{"compound": "SiH3* + SiH* formation from SiH3SiH* on the (210) plane of HfSi with a terminating Si layer (unit cell edges b < c < a)", "method": "rev-vdW-DF2", "remark": "not checked against measurements; an adsorbate has partly split", "reaction energy (each species adsorbed separately) [eV]": 0.08}
{"compound": "bare Cu(111) surface", "system": "reaction NMe2* + H* → HNMe2 (ligand's removal by adsorbed hydrogen; following HNMe2 → NMe2* + H*), 0.88 nm² cell", "method": "r²SCAN+rVV10", "remark": "not checked against measurements", "reaction energy (to the separated products) [eV]": 0.44, "reaction energy (to the adsorbed products, before desorption) [eV]": -0.62, "desorption energy of the gaseous product [eV]": 1.06}
{"compound": "the reaction Si2H6* + Cl* → SiH3SiH2* + HCl* on Si-terminated CoSi2(111) precovered with 9.0 Cl per nm²", "system": "1.12 nm² cell", "method": "r²SCAN+rVV10//rev-vdW-DF2", "remark": "not checked against measurements; the surface itself rearranges; the layer rearranges into a higher form than its reference, and a lower one may exist; an adsorbed state may be short-lived; may include a further rebuilding of the surface", "reaction energy (each species adsorbed separately) [eV]": 0.14}
{"compound": "the reaction SiCl4* → SiCl3* + Cl* on Ru/Si-terminated CsCl-type RuSi(110) precovered with 14.4 Si per nm²", "system": "0.97 nm² cell", "method": "rev-vdW-DF2", "remark": "not checked against measurements; the surface itself rearranges", "reaction energy (each species adsorbed separately) [eV]": -0.73}
{"compound": "the reaction ZrF4* + AlCl2* → AlCl2F* + ZrF3* on Al-terminated D023-ZrAl3(110)", "method": "optB88-vdW//rev-vdW-DF2", "remark": "this method puts whole depositions too far uphill", "reaction energy (each species adsorbed separately) [eV]": 0.45}
{"compound": "the reaction SiI3N(CH3)2* → N(CH3)2* + SiI3* on Mo/Si-terminated tetragonal MoSi2(110)", "method": "RPBE//rev-vdW-DF2", "remark": "not checked against measurements", "reaction energy (each species adsorbed separately) [eV]": -0.31}
{"compound": "decomposition of Al(CH3)2Cl* to Al(CH3)2* + Cl* on the Al/Co termination of CoAl(110) in the presence of preadsorbed aluminum (14.3 atoms/nm²)", "system": "0.91 nm² cell", "method": "r²SCAN+rVV10//rev-vdW-DF2", "remark": "this method puts whole depositions too far uphill; it may split as it lands; an adsorbed state may be short-lived; the slab's lower magnetic state isn't used", "reaction energy (each species adsorbed separately) [eV]": 0.26}
{"compound": "the reaction Si(CH3)3(OC(CH3)(CHC(CH3)(O)))* → acac* + Si(CH3)3* on Pt(111)", "system": "acac: acetylacetonate", "method": "rev-vdW-DF2", "remark": "not checked against measurements", "reaction energy (each species adsorbed separately) [eV]": 0.02}
{"compound": "Ru(10-10) with a terrace Cl density of 1.1 per nm²", "system": "etch step *RuOCl + *Cl → RuOCl2(g) (the Ru is an adatom, and takes Cl from the terrace), 0.92 nm² cell", "method": "rev-vdW-DF2//r²SCAN+rVV10", "remark": "not checked against measurements; its electronic state is in doubt; r2SCAN+rVV10's magnetism here may be an artefact; the open-shell product is less sure", "reaction energy (to the separated products) [eV]": 7.01, "desorption energy of the gaseous product [eV]": 6.65}
{"compound": "reaction Cu(iPr-amd)* → Cu* + iPr-amd* on Al/Cu-terminated η2-CuAl(001) (axes b < c < a)", "system": "iPr-amd: N,N'-diisopropylacetamidinate", "method": "RPBE//rev-vdW-DF2", "remark": "this method puts whole depositions too far uphill", "reaction energy (each species adsorbed separately) [eV]": -0.18}
{"compound": "ligand-dissociation step Al(acac)(CH3)* → Al(acac)* + CH3* over Rh(100)", "system": "acac: acetylacetonate", "method": "r²SCAN+rVV10//rev-vdW-DF2", "remark": "this method puts whole depositions too far uphill", "reaction energy (each species adsorbed separately) [eV]": 0.19}
{"compound": "the reaction N2H4* → NH2NH* + H* on Mo(110) precovered with 1.8 CH2CHCHCH2 per nm²", "system": "1.12 nm² cell", "method": "optB88-vdW//rev-vdW-DF2", "remark": "not checked against measurements; the layer has a lower arrangement that the search missed", "reaction energy (each species adsorbed separately) [eV]": -1.32}
{"compound": "H-terminated Si(111) (one H per surface Si atom)", "system": "etch step (*Si)2SiBr2 + HBr(g) → (*Si)SiBr3 + *SiH (HBr breaking the Si-Si back bond; once the site has reacted with 1 HBr), 1.15 nm² cell", "method": "HSE06-D3(BJ)//r²SCAN+rVV10", "remark": "not checked against measurements; other bonds change too", "reaction energy (from the separated reactants to the product) [eV]": 1.31}
{"compound": "the reaction Al(CH3CH(CH2)CH3)* + H* → Al* + CH3CH(CH3)CH3* on Al-terminated NiAl(100)", "method": "optB88-vdW//rev-vdW-DF2", "remark": "this method puts whole depositions too far uphill", "reaction energy (each species adsorbed separately) [eV]": 0.34}
{"compound": "Al2SiO5 in the amorphous state", "system": "reaction Al-O + NH3 → Al-NH2 + H-O of one molecule with one Al-O bond, mean over 2 typical bonds", "method": "r²SCAN+rVV10", "remark": "this method missed its lab check on reaction energies; a learned potential made the glass; the search is unsure in glasses with a metal; at some sites the attacked bond doesn't fully break", "reaction energy (from the free gas and the empty glass, negative if favourable) [eV]": 1.89}
{"compound": "reaction Al(CH3)3* → Al(CH3)2* + CH3* on Al-terminated RuAl(100) precovered with 2.5 (EtCp) per nm²", "system": "1.61 nm² cell", "method": "optB88-vdW//rev-vdW-DF2", "remark": "this method puts whole depositions too far uphill; the layer rearranges into a higher form than its reference, and a lower one may exist; an adsorbed state may be short-lived; the search may have missed a lower arrangement of the layer", "reaction energy (each species adsorbed separately) [eV]": 0.60}
{"compound": "reaction Hf(N(CH3)2)4(NH2)* + H* → Hf(N(CH3)2)3(NH2)* + HN(CH3)2* on Hf/N-terminated HfN(100)", "method": "rev-vdW-DF2", "remark": "this method puts whole depositions too far uphill", "reaction energy (each species adsorbed separately) [eV]": 0.04}
{"compound": "loss of one H atom from adsorbed CH3CH(CH3)NH2 to the surface, forming CH3CH(CH3)NH* and H*, on Al-terminated Ni2Al3(10-11)", "method": "optB88-vdW//rev-vdW-DF2", "remark": "not checked against measurements", "reaction energy (each species adsorbed separately) [eV]": -1.02}
{"compound": "Ge(110) with one F on each top Ge atom", "system": "etch step (*Ge)(*GeF)2GeF + F(g) → (*Ge)(*GeF)GeF2 + *GeF• (F• breaking the Ge-Ge chain bond), 1.36 nm² cell", "method": "RPBE//r²SCAN+rVV10", "remark": "not checked against measurements", "reaction energy (from the separated reactants to the product) [eV]": -2.17}
{"compound": "reaction [CH3][N]1[SiH]2[N]([CH3])[C]12[CH3]* → cyclo[C(CH3)(NCH3)N(CH3)SiH]* on Ni/Si-terminated NiSi(010) (axes b < a < c)", "method": "r²SCAN+rVV10//rev-vdW-DF2", "remark": "not checked against measurements; a pose with a barely broken bond is lower", "reaction energy (each species adsorbed separately) [eV]": 0.40}
{"compound": "H loss from cyclic CH2CH2CH2CH2CH* to cyclic CH2CH2CH2CHCH* and adsorbed H on Si-terminated Mo5Si3(110)", "method": "optB88-vdW//rev-vdW-DF2", "remark": "not checked against measurements", "reaction energy (each species adsorbed separately) [eV]": -0.54}
{"compound": "reaction Ir(EtCp)(chd)* + H* → Ir(chd)* + EtCpH* on Ir(211)", "system": "EtCpH: 1-ethylcyclopentadiene, chd: 1,3-cyclohexadiene", "method": "RPBE//rev-vdW-DF2", "remark": "this method puts whole depositions too far uphill; an adsorbate's ring lies on the surface, and has nearly left its metal", "reaction energy (each species adsorbed separately) [eV]": -1.36}
{"compound": "amorphous Si3N4 with 4.3 NH2 and 4.3 NH per nm²", "system": "etch step (*N)3Si(NH2) + HF(g) + HF(g) → (*N)3SiF + HF(g) + NH3(g) (HF replacing NH2, with a second HF as the proton's relay), at the Si that starts bonded to N at 1.72, N at 1.75, N at 1.77 and N at 1.77 Å, whose 1.72 Å bond breaks, 1.16 nm² cell", "method": "r²SCAN+rVV10", "remark": "not checked against measurements; its edge-sharing tetrahedra may be unusually reactive; one patch of a glass that a learned potential made; one site of one small amorphous model; the surface is metastable, as it has a lower form", "reaction energy (from the separated reactants to the separated products) [eV]": -1.06, "reaction energy (from the separated reactants to the adsorbed products, before desorption) [eV]": -2.01, "desorption energy of both gaseous products [eV]": 0.95}
{"compound": "otherwise clean AlN(10-10) surface", "system": "reaction Al(CH3)2* → AlCH3* + CH3* (decomposition of an adsorbed fragment; the group's CH3 moves to a surface Al atom that is three or more bonds from its site, and its Al atom bonds to a surface N atom that is two bonds from its site) at two bonded surface atoms (Al-H and N-Al(CH3)2), 1.23 nm² cell", "method": "RPBE//r²SCAN+rVV10", "remark": "not checked against measurements", "reaction energy [eV]": -0.30, "reaction energy (to the product, at the best site found) [eV]": -0.51}
{"compound": "hydroxylated monoclinic ZrO2(001), with 7.5 bridging OH per nm²", "system": "reaction O-H* + SiH3(NiPr2) → O-SiH3* + HNiPr2 (first ligand exchange), 1.07 nm² cell", "method": "RPBE//r²SCAN+rVV10", "remark": "not checked against measurements", "reaction energy (from the separated reactants to the separated products, at the best site found) [eV]": -0.64}
{"compound": "a-SiC:H with 42 at.% H (modeled as Si40C44H60)", "system": "reaction Si-C + HCl → Si-Cl + H-C of one molecule with one Si-C bond, mean over 3 typical bonds", "method": "r²SCAN on r²SCAN+rVV10 geometries", "remark": "the same calculation in r2SCAN+rVV10 missed its lab check on reaction energies; the glass is a bond-switching model; many such bonds gave no path", "reaction energy (from the free gas and the empty glass, negative if favourable) [eV]": 1.13}
{"compound": "the reaction H2* + Cl* → HCl* + H* on Co/Si-terminated CoSi(100) precovered with 8.5 Cl per nm²", "system": "1.17 nm² cell", "method": "RPBE//rev-vdW-DF2", "remark": "not checked against measurements; the surface itself rearranges; the layer rearranges into a higher form than its reference, and a lower one may exist", "reaction energy (each species adsorbed separately) [eV]": -1.13}
{"compound": "α-cristobalite SiO2(101) with a single-silanol density of 4.9 nm⁻²", "system": "reaction O-SiH(NMe2)2* + OH → O-SiH(NMe2)(OH)* + NMe2 (ligand's substitution by a radical; following O-H* + SiH(NMe2)3 → O-SiH(NMe2)2* + HNMe2; the grafted Si is bonded to one O of the surface), 1.63 nm² cell", "method": "RPBE//r²SCAN+rVV10", "remark": "not checked against measurements", "reaction energy (from the separated reactants to the separated products) [eV]": -1.85, "reaction energy (from the separated reactants to the separated products, at the best site found) [eV]": -1.90, "reaction energy (from the separated reactants to the adsorbed products, before desorption) [eV]": -2.02, "desorption energy of the gaseous product [eV]": 0.17}
{"compound": "decomposition of adsorbed CH2N to adsorbed HCN and adsorbed H on silicon-terminated Mo3Si(110) with 17.7 preadsorbed silicon atoms per square nanometer", "system": "1.35 nm² cell", "method": "rev-vdW-DF2", "remark": "not checked against measurements; the surface itself rearranges; the layer rearranges into a higher form than its reference, and a lower one may exist; the layer rearranges into a lower form than its reference; the search may have missed a lower arrangement of the layer", "reaction energy (each species adsorbed separately) [eV]": 0.48}
{"compound": "reaction Ti(N(CH3)2)2Cl2* + H* → Ti(N(CH3)2)Cl2* + HN(CH3)2* on Si/Ti-terminated C54-TiSi2(131) (axes a < b < c)", "method": "rev-vdW-DF2", "remark": "this method puts whole depositions too far uphill", "reaction energy (each species adsorbed separately) [eV]": -1.07}
{"compound": "adsorbed CH3CH2CH2 → adsorbed CH3CHCH2 + adsorbed H on θ-CuAl2(101) with Al/Cu termination", "method": "r²SCAN+rVV10//rev-vdW-DF2", "remark": "not checked against measurements", "reaction energy (each species adsorbed separately) [eV]": 0.69}
{"compound": "TaNI4(a) + H(a) → TaNI3(a) + HI(a) on an ε-TaN(10-11) slab terminated by N atoms", "method": "optB88-vdW//rev-vdW-DF2", "remark": "this method puts whole depositions too far uphill", "reaction energy (each species adsorbed separately) [eV]": 1.17}